Calculated properties

FeMoO4Cl [P4/nmm]
functional: r2SCAN+U+rVV10
site magnetic moment (max.): 3.93 μB
saturation magnetisation μ_0M_s: 0.00 T
energy change from FM to the most stable non-FM ordering: -38 meV per magnetic atom